Computed values

HfO4Zr (No. 115), point defect Mg_{i} by r²SCAN, against HSE06's band edges -> donor ionization energy 0.77 eV, depth of the defect's deepest level from the nearer band edge 0.77 eV
HgSe3Zn2 (No. 9) by a search for surface states (r²SCAN+rVV10) (remark: may differ on a face or cut of like energy) -> theoretical band gap narrowing due to unoccupied surface states 0.00 eV, theoretical extent of occupied surface states into the band gap 0.03 eV, theoretical portion of the bandgap spanned by surface states 0.03 eV
BRh3Sn (No. 221) by DFT (r2SCAN) -> G 78 GPa, E-modulus 209 GPa
Cu6S42Si5TiY18 (No. 146) by HSEsol -> theoretical band gap Eg 2.5 eV
GaO4V (No. 63) by r²SCAN+U -> magnetic moment per atom 0.0 μB/atom
IrO6Y2 (No. 150) by DFT (r2SCAN) -> calculated density 6.36 g/cm^3, energy relative to the most stable decomposition products 8 meV per atom, cohesive energy 6.10 eV/atom
GePtSb (No. 10) by DFT (r2SCAN) -> calculated density 10.14 g/cm^3, energy relative to the most stable decomposition products 96 meV per atom, cohesive energy 4.41 eV/atom, electronic density of states at the Fermi level N(EF) 0.38 per eV per atom
HgO4Y2 (No. 12), (1 1 1) slab by DFT (r2SCAN) -> E_surf 0.8 J m⁻²
GeMg2O4 (No. 62) by a calculation of effective masses (r²SCAN on HSE06's structure, without spin-orbit coupling) -> mean hole effective mass mh* 2.49 m₀, minimum eigenvalue of the hole effective-mass tensor 1.63 m₀, hole effective mass in the heaviest direction 5.53 m₀, hole density-of-states effective mass 2.85 m₀, splitting between the top two valence bands at the VBM 0.06 eV, minimum splitting between the top two valence bands near the VBM 0.00 eV
La2PS (No. 166) by r²SCAN+rVV10 -> formation energy from the elements -2.2 eV/atom
Ba3IrO6 (No. 12) by DFT (r2SCAN) -> area fraction of the dominant facet family in the Wulff shape 33 %, formation energy at a particle size of 5 nm -2.115 eV/atom
Ca8Mo15O32Ta (No. 5) by r²SCAN+U -> volume 13 Å³/atom
AgAl15Bi8As8 (C2) by r²SCAN+rVV10 -> magnetic moment per atom 0.0 μB/atom
Al3B2Mn4 (No. 65), elements: metals by DFT (r2SCAN) -> minimum site-exchange energy of two unlike atoms 1.34 eV
Ga2SiS (I-42d) by HSE06 with spin-orbit coupling -> theoretical band gap Eg 2.1 eV
Ni4SnZr (No. 216), (1 0 0) slab by DFT (r2SCAN) -> work function 3.8 eV